Calculated properties

Compound  Space group  System  Method  Remark  Reciprocal of the direction-averaged inverse hole effective mass [m0]
CHN5O3  Cc, #9  -2.4% uniaxial strain along [001], other dimensions held  r²SCAN+D3(BJ)  doubtful  4.101
BaSiP2O8  C2/m, #12  -  GGA-PBEsol  doubtful  2.093